Simulation summary

According to DD-PBE0 on HSE06 geometries, the Pd$_{\mathrm{Al}}$ defect in wurtzite AlN (charge -2, spin 1/2, about Cs symmetry, nucleus: Al with 4 N at 1.82 to 1.92 Å, 3.09 Å from the atom with the most spin) has a quadrupole coupling constant C$_Q$(²⁷Al) of -6.85 MHz and a Voronoi spin population of the atom of 0.004 electrons.